Calculated properties

ScAgF4 (space group R-3m) by DFT-PBE -> volume 13.7 Å^3/atom